Compound; Case; Theory; Remark; Energy relative to the bulk monoclinic (P21/c) phase and free H2O at 0 K [meV per cation]
free-standing (001) slab of tetragonal (P42/nmc) ZrO2 with 2 cation layers; H2O adsorbed on both surfaces at 2 per 26 Å² each, indexed to lattice parameters 3.6, 3.6 and 5.2 Å; LDA on r2SCAN+rVV10 geometries; "not checked against measurements; it may have no barrier to the lower form; only metastable"; -340.9